Within HSE06 hybrid DFT, Al5AsSb4 (space group R3m) (at 3 GPa) is found to have a lowest zone-center optical phonon frequency (negative if imaginary) of 39.82 cm-1.

AgAuIn₂Se₄ (space group I4̄) was studied in PET-OMat-S (machine-learned potential) (remark: without LO-TO splitting), where its maximum zone-center phonon frequency (no LO-TO splitting) equals 190 cm-1.

BeN₂OSr₃ (space group P4/mmm) (in the unit cell of Ca₃BeN₂O) was studied in DD-r²SCANH, where its calculated band gap equals 2.39 eV.

Within rVV10, VHf2S2Se4 (space group C2) is found to have a lowest zone-center optical phonon frequency (negative if imaginary) of 56.04 cm-1.

CdMgS₃TeZn₂ (space group Cm) was studied in HISS (remark: doubtful: it includes the strain energy of another functional's geometry), where its formation energy referenced to the P4̄2m phases of MgCdZn₂S₄ and MgCdZn₂Te₄ equals 47.49 meV atom⁻¹.

NScZr₂ (space group Cmmm) was studied in DFT (PBEsol), where its bulk modulus B_0 equals 110 GPa.

Br₄FeRb₂ (space group I4/mmm) was studied in MACE-MPA-0 (machine-learned potential) (remark: not the ground state), where its bulk modulus B_0 equals 16 GPa.

Within HSE06 hybrid DFT, Cs2Na2OAt2 (space group I4/mmm) is found to have a calculated band gap of 2.36 eV.